DFT results

formula; symmetry; theory; result
SrBaN₂Cl; P1̄; DFT (PBEsol); E_f -1.31 eV/atom
AgTa₃; Pm3̄n; r2SCAN meta-GGA; "crystal density 15.25 g/cm^3; average nearest-neighbor distance ⟨dNN⟩ 2.684 Å; a-axis length 5.214 Å; ⟨d⟩ from the Ag site to its 12 NNs 2.915 Å"